DFT results

Zn3InAlO6 [R3m] | r2SCAN meta-GGA | magnetic moment: 0.00 μB per atom
CrIrSb4C6O6F26 [P1] | r²SCAN+rVV10 (remark: the magnetic order is undecided) | magnetic moment: 0.07 μB per atom
AgBiF4 [P4/mmm, no. 123] | r²SCAN0 | magnetic moment: 0.00 μB per atom
La5Sn3C [P63/mcm, no. 193] | r2SCAN meta-GGA | magnetic moment: 0.10 μB per atom
Ga2BiSb [I-42d] | r2SCAN meta-GGA | magnetic moment: 0.00 μB per atom
WAg8Ge7Si8P24 [Cm, no. 8] | r2SCAN meta-GGA (remark: the magnetic order is undecided) | magnetic moment: 0.00 μB per atom
LaAl5 [P6/mmm] | r2SCAN meta-GGA | magnetic moment: 0.00 μB per atom
ZrTi2Ga5 [I4/mmm, no. 139] | r²SCAN+rVV10 | magnetic moment: 0.00 μB per atom
Y4GeS3 [R-3m, no. 166] | r2SCAN meta-GGA | magnetic moment: 0.00 μB per atom
Y(NO3)3 [P21/c, no. 14] | r²SCAN+rVV10 | magnetic moment: 0.00 μB per atom
BiSc3S6 [P21/m, no. 11] | r²SCAN+rVV10 | magnetic moment: 0.00 μB per atom
cinnabar HgTe | r²SCAN+rVV10 | magnetic moment: 0.00 μB per atom